DFT results

Calculations on Au3InSnBi in R3, no. 146 with r2SCAN yield a DOS within ~0.4 eV of E_F of 0.398 states/eV per atom.
Calculations on the WMoIrAg (010) surface in Pmm2, no. 25 (t_film = 11.2 Å) with HSE06 yield a calculated band-gap energy of 0.0 eV.
Calculations on the FeGeOS (010) surface in P2_12_12_1, no. 19 (t_film = 3.6 Å) with r2SCAN yield a DOS within ~0.2 eV of E_F of 0.461 states/eV per atom, a spin polarization around the Fermi energy of 38.15 % and a maximum site-projected spin moment of 2.158 μB.
Calculations on In substituting for Si in Mg3ZnSi2O8 in P-3m1 (1 in 6) with PBEsol yield a net spin magnetic moment per cell of 0.999 μB and a maximum site-projected spin moment of 0.104 μB.
With HSE06, we obtain for a neutral Al-on-Y antisite (4-fold site) in Y3Al2 in P4/mbm (30-atom cell) a DOS within ~0.4 eV of E_F of 0.692 states/eV per atom.
With HSE06, we obtain for the HfPd2Cu (100) surface in Pmmn, no. 59 (t_film = 4.5 Å) a DOS within ~0.2 eV of E_F of 0.348 states/eV per atom.
With r2SCAN+SOC, we obtain for the CsRbTlSb (010) surface in Imm2, no. 44 (t_film = 12.4 Å) a CBM depth below vacuum of 1.5 eV.
With r2SCAN, we obtain for the CoPSe (010) surface in Pca2_1, no. 29 (t_film = 11.1 Å) a surface energy σ of 0.8 J m⁻².
With optB86b-vdW, we obtain for Zr4Co7Ge6 in Im-3m, no. 229 a DOS within ~0.4 eV of E_F of 0.572 states/eV per atom.
Calculations on Hf9Se2S16 in R3m (far pair) with HSE06+D3 yield a calculated largest spacing between adjacent energy levels near the Fermi level of 1.847 eV, a calculated electronic gap between occupied and empty levels of 1.847 eV and a defect–defect interaction energy (negative if attractive) of -0.004 eV.
With r2SCAN+rVV10, we obtain for SbSe in C2/m, no. 12 a DOS within ~0.2 eV of E_F of 0.076 states/eV per atom.
Calculations on the Mn3Si4 (001) surface in I4/mmm, no. 139 (t_film = 9.2 Å) with HSEsol yield a DOS within ~0.2 eV of E_F of 0.217 states/eV per atom, a spin polarization around the Fermi energy of -10.42 % and a maximum site-projected spin moment of 1.030 μB.
Calculations on a P-on-N substitution (PN) in Y5N in R-3m, no. 166 (1 in every 4 substituted) with HSE03 yield a DOS within ~0.4 eV of E_F of 1.031 states/eV per atom.
Calculations on Li4NbFe3O12 in P2 with PBEsol+DMFT (remark: not the ground state) yield a maximum long-time d-shell magnetic moment in the paramagnetic phase of 2.849 μB and a max. instantaneous d moment of 3.109 μB.
With r2SCAN, we obtain for WPt2Si3 in Pmc2_1, no. 26 a crystal density of 12.34 g/cm³, a nearest-neighbor distance averaged over all atoms of 2.439 angstrom, a lattice parameter along the a axis of 3.503 angstrom, a b lattice parameter of 9.191 angstrom, a c lattice constant of 5.502 angstrom and an average distance between W and its 10 nearest neighbours of 2.672 angstrom.
Calculations on Sc4Ru2PdGa in R-3m, no. 166 with WC yield a DOS within ~0.2 eV of E_F of 0.485 states/eV per atom.